Computed values

With r²SCAN+rVV10, we obtain for a surface Mo atom (bonded to 10 Mo, and to Cl and Ge of the adsorbate; 0.1 Å above the adsorbate-free surface's top heavy atom; one of 3 alike) beside reacted GeCl4 (split into Ge (on Mo) and 4 × Cl (on Mo)) on bare Mo(110) (coverage 0.89 per nm²) (remark: other products may be lower) a lower end of the Mo–Mo bond-length range of 2.65 Å, a largest bonded Mo–Mo distance of 3.18 Å, a Mo(surface)-Cl(adsorbate) bond distance of 2.55 Å and a Mo(surface)-Ge(adsorbate) bond distance of 2.84 Å.